ScHf2Co4Si4 [Immm] by r²SCAN => mean net atomic charge of Sc from Bader analysis 1.57 e, mean net atomic charge of Hf from Bader analysis 1.65 e, mean net atomic charge of Co from Bader analysis -0.61 e, mean net atomic charge of Si from Bader analysis -0.61 e
Ti2NiC [Cmcm] by r²SCAN => absorption cross section per unit volume of a small sphere in water from 400 to 700 nm 12 μm²/μm³, absorption cross section per unit volume of a small sphere in water from 700 to 1350 nm 5.2 μm²/μm³
AgCrSnS4 [Imma] by r²SCAN => CBM effective mass 0.39 mₑ
KCaAlTe3 [Cmcm] by r2SCAN+rVV10 => mean net atomic charge of K from Bader analysis 0.82 e, mean net atomic charge of Ca from Bader analysis 1.46 e, mean net atomic charge of Al from Bader analysis 1.94 e, mean net atomic charge of Te from Bader analysis -1.41 e